Computed values

Ta3W2Co [P4/mmm] by r2SCAN meta-GGA → computed band-gap energy 0.00 eV
PtK2S2 [Cmc2_1], P = 3 GPa by DD-r2SCANH → computed direct gap Eg,dir 3.490 eV
Ga3InNAs3 [Pm], +1% (010) biaxial strain by DFT (PBEsol) → lowest optical phonon frequency at Γ (imaginary shown as negative) 53.76 1/cm
AlCuTiPt [P4_2/mmc] by optB88-vdW → DOS near EF (about ±0.2 eV) 0.562 states/eV per atom, spin polarization near the Fermi level 36.64 %, maximum spin magnetic moment on a single atom 0.527 μB